r2SCAN run on In₉Co₄Y₁₁ (Cmmm, #65) finished: net spin moment = 0.1 μB/atom
r2SCAN run on InCoLa₄ (C2/m, #12) finished: net spin moment = 0.0 μB/atom
r2SCAN run on KLa2RuO6 (P21/c) finished: net spin moment = 0.0 μB/atom
r2SCAN run on Ag2UV2Se6 (C2/m) finished: net spin moment = 0.5 μB/atom
r2SCAN run on TaRu₂Ba₃O₉ (P6₃/mmc, #194) finished: net spin moment = 0.1 μB/atom
r2SCAN run on MoCoNi6 (Amm2) finished: net spin moment = 0.3 μB/atom
r²SCAN+U run on CrFe₂O₅ (Cmcm, #63) finished: net spin moment = 0.0 μB/atom
r2SCAN run on Fe4Rh3Pd2 (C2/m) finished: net spin moment = 1.8 μB/atom
r2SCAN run on La2MgMnC (P4/mmm) finished: net spin moment = 0.0 μB/atom
r2SCAN run on Al₃MnY₃Si₂ (P6̄2m, #189) finished: net spin moment = 0.0 μB/atom
r²SCAN+U+rVV10 run on MnAg₃Cl₈ (C2/m, #12) finished: net spin moment = 0.0 μB/atom
r2SCAN run on Os₄CeB₄ (P4₂/n, #86) finished: net spin moment = 0.0 μB/atom
r2SCAN run on Ga₃CuV₁₂ (Pmmm, #47) finished: net spin moment = 0.0 μB/atom
r2SCAN run on Ni2Rh4Zn (C2/m) finished: net spin moment = 0.5 μB/atom
r²SCAN+U+rVV10 run on WBr₂Cl₂ (C2/m, #12) finished: net spin moment = 0.0 μB/atom
r2SCAN run on Eu₂P₃O₁₀ (Cm, #8) finished: net spin moment = 0.9 μB/atom